## PrNi5 (P6/mmm), +1.6% biaxial strain in the (0001) plane
PBEsol+SOC results
max. abs. orbital moment on a single atom: 1.220 μB

## CsVCl3 (P63/mmc)
AM05+U+SOC results
max. abs. orbital moment on a single atom: 0.037 μB